First-principles data

Within our DFT code (r2SCAN), gallium-doped GeO₂ with a dopant concentration of 10^15.1 cm⁻³, annealed at 950 °C after growth at 950 °C, an anion share of 0.9 and a hydrogen partial pressure of 10^0 bar (remark: hydrogen from H2 or its compound with the anion, whichever gives it the lower chemical potential) is found to have a 300 K Fermi level of 0.269 eV, an acceptor ionisation energy of 0.112 eV and a supersaturation (μ − μ_sat) of -2.04 eV.

Within VASP (PBEsol), sodium-doped ZnO with a dopant concentration of 10^16.5 cm⁻³, annealed at 900 °C after growth at 1100 °C, an anion share of 1 and a hydrogen partial pressure of 10^0 bar (remark: hydrogen from H2 or its compound with the anion, whichever gives it the lower chemical potential) is found to have a 300 K Fermi level of 0.229 eV, an acceptor ionisation energy of 0.234 eV, a common logarithm of the solubility per cubic centimeter of 20.66 and a supersaturation (μ − μ_sat) of -1.47 eV.

cubic GaN doped with magnesium to a concentration of 10^16.5 cm⁻³ and annealed at 800 °C after growth at 900 °C, anion share 0.8 and a hydrogen pressure of 10^−1 bar was studied in our DFT code (r2SCAN) (remark: hydrogen from H2 or its compound with the anion, whichever gives it the lower chemical potential), where its 300 K Fermi level equals 0.211 eV and its acceptor ionisation energy equals 0.127 eV.